Computed values

We ran DFT-r2SCAN on an O atom (bonded to 1 Ga and 3 Zn; 2.94 Å from the defect) at an O vacancy holding one H (charge +1; as H on metal; the missing O was bonded to 1 Ga and 3 Zn; nearest metals Ga at 1.8 Å, Zn at 2.3 Å, Zn at 2.4 Å, Zn at 2.5 Å and Zn at 3.6 Å) in amorphous Ga-Zn oxide (Ga:Zn = 1:2) (remark: not checked against measurements; a learned potential made the glass; without the cell's charged background, about 0.2 eV higher per unit of positive charge; with the core hole its sign may differ) and found that its initial-state O 1s binding energy relative to the average for oxygen in the defect-free film is 0.44 eV and its initial-state contribution to the O 1s binding energy shift, referenced to the same atom with no defect present is -0.02 eV.
We ran r²SCAN+rVV10 on aluminum atom replacing molybdenum next to a missing sulfur atom in a free-standing 2H-MoS2 monolayer (remark: such values missed their lab check) and found that its (-/2-) thermodynamic transition level above the valence band edge is 2.18 eV, its (-/2-) thermodynamic transition level below the conduction band edge is -0.41 eV and its defect level ε(-1/-2) with respect to the vacuum level is -3.98 eV.
We ran RPBE//rev-vdW-DF2 on NH3* → NH2* + H* on Mo(321) precovered with 3.0 (CH3)3CN/nm² (1.67 nm² cell) (remark: the layer has a lower arrangement that the search missed; counts from the reactant's rearranged layer; the top may be too high, as its layer is in a higher form than the reactant's; the search may have missed a lower arrangement of the layer) and found that its reverse activation energy relative to the separately adsorbed products is 2.56 eV.
We ran DFT-HSE06 on the N–N complex (N(O)–N(O)) in m-HfO2 (in its lowest form at each charge) (remark: the supercell may bias an open shell's anisotropy; not checked against measurements) and found that its (+4/+3) charge transition level above the VBM at -1.5% hydrostatic volume change is 1.283 eV, its (+4/+3) charge transition level above the VBM at +1.5% hydrostatic volume change is 1.443 eV, its (+4/+3) charge transition level above the VBM at -2% biaxial strain in the (001) plane is 1.263 eV, its (+4/+3) charge transition level above the VBM at +2% biaxial strain in the (001) plane is 1.532 eV, its ε(+4/+3) − E_VBM under [100] uniaxial stress at -1% strain is 1.379 eV and its ε(+4/+3) − E_VBM under [100] uniaxial stress at +1% strain is 1.334 eV.